Simulation summary

At the DFT (r2SCAN) level, W at the Σ11 (113)[1-10] symmetric tilt grain boundary in bcc Mo (substituting for Mo, 3.04 solute atoms per nm²) (remark: the solute's site lies off the boundary plane) shows a nearest-neighbour W–Mo spacing (minimum) of 2.67 Å, a W solute Bader net charge of -0.14 e and an additional expansion perpendicular to the boundary plane vs. the clean boundary of 0.01 Å.